When an O vacancy holding one H in amorphous In-Sn-Zn oxide (In:Sn:Zn = 4:1:1) (charge -1, with H bonded to In at 1.80 Å, Zn at 2.04 Å, In at 2.30 Å, and 2.39 Å from the nearest O) is calculated with r²SCAN (remark: a learned potential made the glass; this method's wavenumbers just missed their lab check), the highest harmonic wavenumber of H is 1558 cm-1 and the Bader charge of H is -0.45 e.